Calculated properties

crystal & symmetry & system & functional & result \\
\hline
Ta3V(110) surface & Fm-3m & 6.8 Å film & DFT (r2SCAN) & mean distance to the nearest neighbour 2.725 Å; distance between the film's outermost nuclei 4.522 Å; shortest distance between two atoms 2.670 Å \\
GaInN3Y & - & slab model of the (100) surface, about 11 Å thick (on the ordered crystal's own axes), with As for the outermost N & DFT-PBEsol & mean distance to the nearest neighbour 2.126 Å; height between the outermost atoms 10.88 Å; distance from a replaced site to the nearest atom of the rest of the film 2.422 Å \\
CrLuO4(110) surface & I41/amd & 9.9 Å film & DFT (r2SCAN) & mean distance to the nearest neighbour 1.774 Å; distance between the film's outermost nuclei 9.418 Å; shortest distance between two atoms 1.653 Å \\
ordered Mg0.4Cd0.4Zn0.2S(010) surface & Cm & 8.0 Å film & hybrid DFT (HSE06) & mean distance to the nearest neighbour 2.377 Å; distance between the film's outermost nuclei 6.530 Å; shortest distance between two atoms 2.263 Å \\
LaIr2B2C & I4/mmm & (100) surface, 7.7 Å film & DFT (r2SCAN) & mean distance to the nearest neighbour 1.920 Å; distance between the film's outermost nuclei 5.849 Å; shortest distance between two atoms 1.471 Å \\
AgCu5(010) surface & Cmmm & 16.4 Å film & DFT (r2SCAN) & mean distance to the nearest neighbour 2.558 Å; distance between the film's outermost nuclei 14.65 Å; shortest distance between two atoms 2.507 Å \\
Mo6Nb2Ti(001) surface & P-1 & 15.1 Å film & DFT (r2SCAN) & mean distance to the nearest neighbour 2.658 Å; distance between the film's outermost nuclei 14.05 Å; shortest distance between two atoms 2.592 Å \\
Ta6V7 & R-3m & (10-11) surface, 8.5 Å film & DFT (r2SCAN) & mean distance to the nearest neighbour 2.577 Å; distance between the film's outermost nuclei 7.721 Å; shortest distance between two atoms 2.235 Å \\